Formula & Symmetry & Theory & Maximum magnitude of the atomic-sphere moment μ(Ti) [μ_B] \\
\hline
YMg2Ti3S8 & R-3m & hybrid DFT (HSE06) & 0.83 \\